Simulation summary

Crystal; Space group; Theory; STH binding energy [eV]; Self-trapped hole level depth [eV]
Na₂Sr₃(O₂)₄; C2/c; r²SCAN; 1.29; 2.85